Calculated properties

With DFT-PBEsol, we obtain for the point defect V_Cs^0 in Cs2AgAs [Cmcm] (pure-element reservoirs, 32-atom supercell) (remark: doubtful) a formation energy of 1.26 eV.
With DFT (r2SCAN), we obtain for the point defect Al_Ti^0 (6-fold site) in Ti3Al3Si2C4 [P-3m1] (pure-element reservoirs, 48-atom supercell) (remark: doubtful: the cells may differ in a second way, such as a distortion that only some of them made, so their differences needn't come from the stated change) a formation energy of 2.23 eV.
Calculations on the point defect V_N^0 (site 5 of 8) in Y4Sc3InN8 [R3m] (pure-element reservoirs, 48-atom supercell) with r2SCAN+SOC (remark: doubtful: it includes the strain energy of another functional's geometry) yield a formation energy of 3.79 eV.
With hybrid DFT (HSE06), we obtain for the point defect V_Sb^0 (site 2 of 7) in In5Al3PSb7 [Pm] (pure-element reservoirs, 32-atom supercell) (remark: doubtful: it includes the strain energy of another functional's geometry) a formation energy of 2.99 eV.
Calculations on the point defect V_Ca^0 in CaCuZnAl [R3m] (pure-element reservoirs, 32-atom supercell) with DFT-PBEsol yield a formation energy of 2.56 eV.
With rVV10, we obtain for the point defect V_Bi^0 (site 1 of 2) in InBi4Se7 [P-3m1] (pure-element reservoirs, 36-atom supercell) a formation energy of 0.89 eV.
With DFT (r2SCAN), we obtain for the point defect V_Co^0 in Ti4CoZn3 [P4/mmm] (pure-element reservoirs, 32-atom supercell) (remark: doubtful: a missing or small moment may come from starting with too little spin, or none) a formation energy of 1.37 eV.
With PET-OMat-S (machine-learned potential), we obtain for the point defect Se_Sb^0 (site 2 of 2) in Sc5Sb4Se [Immm] (pure-element reservoirs, 30-atom supercell) a formation energy of -1.25 eV.
With PET-OMAD-S (machine-learned potential), we obtain for the point defect V_Sn^0 (10-fold site) in PdNi2Sn4 [R-3m] (pure-element reservoirs, 28-atom supercell) a formation energy of 1.65 eV.
Calculations on the point defect As_Al^0 (site 1 of 3) in Ga4Al3P4As3 [Imm2] (pure-element reservoirs, 28-atom supercell) with DFT-PBEsol yield a formation energy of 2.55 eV.
Calculations on a neutral S vacancy (site 2 of 4) in CsIn5S8 [C2/m] (28-atom cell, from the pure elements) with MACE-MPA-0 (machine-learned potential) yield a formation energy of 1.72 eV.
Calculations on the point defect As_Sb^0 in InAl4As4Sb [R3m] (pure-element reservoirs, 40-atom supercell) with r2SCAN+D4 yield a formation energy of -0.88 eV.
With DFT (r2SCAN), we obtain for the point defect Ga_P^0 (site 7 of 7) in In3Ga4P7 [R3m] (pure-element reservoirs, 42-atom supercell) (remark: doubtful) a formation energy of 2.46 eV.
Calculations on the point defect Ge_i^0 in Ge5Si7 [P2] (Ge-rich limit, 48-atom supercell) with hybrid DFT (HSE06) (remark: doubtful: it includes the strain energy of another functional's geometry) yield a formation energy of 4.72 eV.
Calculations on the point defect Ti_Au^0 (next to 8 Au, 2 Ti and 2 Zr) in ZrTiAu6 [C2/m] (pure-element reservoirs, 32-atom supercell) with DFT (r2SCAN) yield a formation energy of 0.06 eV.
Calculations on a neutral Ti vacancy in Ti2FeCoSb2 [I-42d] (24-atom cell, from the pure elements) with MACE-MPA-0 (machine-learned potential) yield a formation energy of 3.31 eV.
Calculations on the point defect In_Hf^0 (next to 2 Hf, 2 In and 10 Zn) in Hf2Zn3In [Fmmm] (pure-element reservoirs, 36-atom supercell) with DFT-PBEsol yield a formation energy of 1.14 eV.
With DFT (LDA), we obtain for a neutral F interstitial in CaZn3F8 [Cm] (36-atom cell, from the pure elements) (remark: doubtful: it includes the strain energy of another functional's geometry) a formation energy of 0.13 eV.
Calculations on a neutral Si vacancy (next to 3 Au) in Y2AuCuSi2 [P-6m2] (24-atom cell, from the pure elements) with DFT (r2SCAN) yield a formation energy of 1.96 eV.
With hybrid DFT (HSE06), we obtain for the point defect Hg_As^0 in Cs2K2HgAs2 [R-3m] (pure-element reservoirs, 28-atom supercell) (remark: doubtful: it includes the strain energy of another functional's geometry) a formation energy of 1.83 eV.
With PET-OMat-S (machine-learned potential), we obtain for a neutral In vacancy (site 1 of 2) in MgTiCu4In2 [P4/mmm] (32-atom cell, from the pure elements) a formation energy of 1.36 eV.
Calculations on the point defect Ru_Ga^0 (5-fold site) in LaRuNiGa2 [P4/nmm] (pure-element reservoirs, 30-atom supercell) with hybrid DFT (HSE06) (remark: doubtful: it includes the strain energy of another functional's geometry) yield a formation energy of 2.14 eV.
With DFT (r2SCAN), we obtain for the point defect V_Ge^0 in ScNbGe [I4/mmm] (pure-element reservoirs, 30-atom supercell) a formation energy of 3.50 eV.
With SevenNet-l3i5 (machine-learned potential), we obtain for a neutral As interstitial in Ga4P3As [Pm] (32-atom cell, from the pure elements) a formation energy of 3.00 eV.